AgAuPb3 in C2, -1.5% [001] uniaxial strain
functional: DFT-LDA
density of electronic states g(E) within roughly 0.2 eV on either side of the Fermi level: 0.433 states/eV per atom